Calculated properties

gas-phase dissociative ionization e⁻ + Y(NH2)(NMe2)2 → Y(NMe2)2⁺ + NH2 + 2 e⁻ by PBE0-D3(BJ)//ωB97X-D3(BJ) (remark: not checked against measurements) -> 0 K thermochemical threshold energy 9.16 eV
the gas-phase dissociative electron attachment e⁻ + MnCp(CO)(NCMe) → MnCp(CO)⁻ + MeCN, NCMe: acetonitrile by PBE0-D3(BJ)//ωB97X-D3(BJ) (remark: not checked against measurements; a ground state's spin is unsure) -> 0 K thermochemical threshold energy -0.04 eV
gas-phase dissociative ionization e⁻ + Ru(NH2)(hfac)(CO)2 → Ru(NH2)(hfac)(CO)⁺ + CO + 2 e⁻, hfac: hexafluoroacetylacetonato by ωB97M-V//ωB97X-D3(BJ) (remark: not checked against measurements) -> 0 K thermochemical threshold energy 9.35 eV
gas-phase dissociative ionization e⁻ + Mg(OH)(hfac) → Mg(hfac)⁺ + OH + 2 e⁻, hfac: hexafluoroacetylacetonato by r²SCAN-D4//ωB97X-D3(BJ) (remark: not checked against measurements) -> 0 K thermochemical threshold energy 11.45 eV
the gas-phase dissociative electron attachment e⁻ + VH(vinyl)3 → VH(vinyl)2 + C2H3⁻ by ωB97M-V//ωB97X-D3(BJ) (remark: not checked against measurements; unsure, as CCSD(T) disagrees) -> 0 K thermochemical threshold energy 1.34 eV
the gas-phase dissociative ionization e⁻ + LaCl2(NEt2) → LaCl2 + NEt2⁺ (rearranged) + 2 e⁻ by B2GP-PLYP-D3(BJ)//ωB97X-D3(BJ) (remark: not checked against measurements) -> 0 K thermochemical threshold energy 8.83 eV
the gas-phase dissociative ionization e⁻ + TiH(vinyl)3 → Ti(vinyl)3 + H⁺ + 2 e⁻ by r²SCAN-D4//ωB97X-D3(BJ) (remark: not checked against measurements) -> 0 K thermochemical threshold energy 16.14 eV
gas-phase dissociative ionization e⁻ + In(NH2)(NHtBu)2 → In(NH2)(NHtBu)⁺ + NHtBu + 2 e⁻ by B2GP-PLYP-D3(BJ)//ωB97X-D3(BJ) (remark: not checked against measurements) -> 0 K thermochemical threshold energy 9.07 eV